Q: What does DFT-r2SCAN give for a (112) slab of Y2CoIn8 [P4/mmm, tetragonal]?
A: The surface energy σ is 0.89 J m-2.

Task: estimate the DFT-r2SCAN result for a (21-30) slab of SrErAl3SiO3N4 [P63mc, hexagonal].
Answer: surface energy σ 2.02 J m-2